Crystal; Symmetry; Case; Method; Result
Hf2ZrIrN; Cmcm; 193Ir Mössbauer spectrum; r2SCAN; isomer shift against Ir metal (Ir) 1.97 mm/s
CoIr2Ni4; C2/m; 193Ir Mössbauer parameters; r2SCAN; isomer shift against Ir metal (Ir) 0.68 mm/s
Gd2IrLiO6; P21/c; 193Ir Mössbauer parameters; r2SCAN; isomer shift against Ir metal (Ir) 0.04 mm/s
IrO4Sc; P21/c; 193Ir Mössbauer parameters; r2SCAN; isomer shift against Ir metal (Ir) -0.20 mm/s
BaIrP; Cmce; 193Ir Mössbauer spectrum; r2SCAN; isomer shift against Ir metal (Ir) 0.47 mm/s
IrRhScSi2; I-4m2; 193Ir Mössbauer parameters; r2SCAN; isomer shift against Ir metal (Ir) 0.12 mm/s
Ca4Ir2Zn3; C2/m; 193Ir Mössbauer parameters; r2SCAN; isomer shift against Ir metal (Ir) 0.99 mm/s
LiIrF6; R-3; 193Ir Mössbauer spectrum; r2SCAN; isomer shift against Ir metal (Ir) -0.45 mm/s
IrSi3Y4; Pmm2; 193Ir Mössbauer parameters; r2SCAN; isomer shift against Ir metal (Ir) 1.66 mm/s
IrNi2Zn; Pmm2; 193Ir Mössbauer parameters; r2SCAN; isomer shift against Ir metal (Ir) 0.78 mm/s
CoGaIrSc; F-43m; 193Ir Mössbauer parameters; r2SCAN; isomer shift against Ir metal (Ir) 0.43 mm/s
Zr3IrCu2Al3; P-62m; 193Ir Mössbauer spectrum; r2SCAN; isomer shift against Ir metal (Ir) 1.38 mm/s
Ba6IrIn2; P21/c; 193Ir Mössbauer spectrum; r2SCAN; isomer shift against Ir metal (Ir) 3.40 mm/s
Ir2SnTe6; C2/m; 193Ir Mössbauer parameters; r²SCAN+rVV10; isomer shift against Ir metal (Ir) -0.70 mm/s
Ga3IrMg3; C2/m; 193Ir Mössbauer parameters; r2SCAN; isomer shift against Ir metal (Ir) 0.70 mm/s
IrSnSr4; C2/c; 193Ir Mössbauer parameters; r2SCAN; isomer shift against Ir metal (Ir) 1.61 mm/s
F7IrLa; P21/c; 193Ir Mössbauer parameters; r2SCAN; isomer shift against Ir metal (Ir) -1.79 mm/s
Ir2TaV5; P-4m2; 193Ir Mössbauer parameters; r2SCAN; isomer shift against Ir metal (Ir) 2.20 mm/s
IrPtB; Fdd2; 193Ir Mössbauer spectrum; r2SCAN; isomer shift against Ir metal (Ir) -0.40 mm/s
CrGaIrO6; P42nm; 193Ir Mössbauer parameters; r2SCAN; isomer shift against Ir metal (Ir) 0.18 mm/s
MgNbRhIr; F-43m; 193Ir Mössbauer spectrum; r2SCAN; "isomer shift against Ir metal (Ir) 1.21 mm/s; quadrupole splitting (Ir) 0.00 mm/s"
AlBiIrO6; P-31c; 193Ir Mössbauer parameters; r2SCAN; isomer shift against Ir metal (Ir) 0.69 mm/s
GaIrMg3; Pmmn; 193Ir Mössbauer parameters; r2SCAN; isomer shift against Ir metal (Ir) 0.55 mm/s
IrRhY2Zn; Imm2; 193Ir Mössbauer parameters; r2SCAN; isomer shift against Ir metal (Ir) 1.57 mm/s
IrPt2V3; Imma; 193Ir Mössbauer parameters; r2SCAN; isomer shift against Ir metal (Ir) 1.23 mm/s
FeIrSnTi; F-43m; 193Ir Mössbauer parameters; r2SCAN; isomer shift against Ir metal (Ir) 0.21 mm/s
TaIrAu; Imm2; 193Ir Mössbauer spectrum; r2SCAN; isomer shift against Ir metal (Ir) 0.19 mm/s
Y2MgIrO6; R3; 193Ir Mössbauer spectrum; r2SCAN; isomer shift against Ir metal (Ir) -1.07 mm/s
IrMg2Sn; P63/mmc; 193Ir Mössbauer parameters; r2SCAN; isomer shift against Ir metal (Ir) 0.03 mm/s
IrRhZn6; Pmm2; 193Ir Mössbauer parameters; r2SCAN; isomer shift against Ir metal (Ir) -0.42 mm/s
Ir2La3Rh7; R-3m; 193Ir Mössbauer parameters; r2SCAN; isomer shift against Ir metal (Ir) 0.76 mm/s
La4Mg3Ir2; P2/m; 193Ir Mössbauer spectrum; r2SCAN; isomer shift against Ir metal (Ir) 2.41 mm/s